Simulation summary

pyrochlore AlF3 by DD-r²SCANH → computed electronic band gap 15.5 eV; vs experiment: AlF3 (R-3c): band gap 11.0 eV (approximate value)
MgInSbSe (Pmn2_1) by r²SCAN+rVV10 → computed electronic band gap 0.9 eV
Na2O2 (P-62m) by hybrid DFT (HSE06) → computed electronic band gap 4.0 eV
Hf3BN2 (Immm) by DFT (r2SCAN) → computed electronic band gap 0.0 eV
CoBe2Si3 (I4cm) by DFT (r2SCAN) → computed electronic band gap 0.0 eV
K3NaMg2Si2O8 (Pca2_1) by r²SCAN+rVV10 → computed electronic band gap 4.5 eV
PtHgSb (F-43m) by r²SCAN+rVV10 → computed electronic band gap 0.0 eV
Ba14CoHf12TaO42 (P3m1) by r²SCAN+rVV10 → computed electronic band gap 2.4 eV